Simulation summary

[r2SCAN] ordered GaSb₀.₂₅As₀.₇₅ (Cm, no. 8): calculated band gap = 0.2 eV; vs experimental value: GaSb0.25As0.75 (alloy, F-43m): band gap 1.08 eV (film, 300 K, photoemission)
[LDA] AgCu₇ (Fm-3m, no. 225): bulk modulus = 189 GPa
[HSE06] CsRb3Cd4O2S4 (P1) (remark: doubtful: it includes the strain energy of another functional's geometry): formation energy = -1.1 eV/atom
[TASK] GeSc₄Se₇ (P-3m1, no. 164): mean electron effective mass = 1.03 m_e